{"compound": "Cu1 Nb1 Pt1", "system": "(112̄0)-cut slab, thickness ≈ 9 Å, Mn substituted for the outermost Cu", "method": "DFT (PBEsol)", "calculated band gap [eV]": 0.00}